Formula; Space group; Functional; Result
orthorhombic strontium gold phosphide Sr₆Au₅P; #71; r²SCAN; "mean Bader effective charge Q_B of Sr 1.38 e; mean Bader effective charge Q_B of Au -1.28 e; mean Bader effective charge Q_B of P -1.83 e"
Ca2InBiN; P4/mmm; r²SCAN; "mean Bader effective charge Q_B of Ca 1.41 e; mean Bader effective charge Q_B of In 0.47 e; mean Bader effective charge Q_B of Bi -1.56 e; mean Bader effective charge Q_B of N -1.73 e"
orthorhombic cesium mercury iodide Cs₂HgI; #63; r2SCAN+rVV10; "mean Bader effective charge Q_B of Cs 0.72 e; mean Bader effective charge Q_B of Hg -0.62 e; mean Bader effective charge Q_B of I -0.82 e"
rhombohedral gallium aluminum germanide GaAl₂Ge; #160; r²SCAN; "mean Bader effective charge Q_B of Ga -1.05 e; mean Bader effective charge Q_B of Al 1.31 e; mean Bader effective charge Q_B of Ge -1.57 e"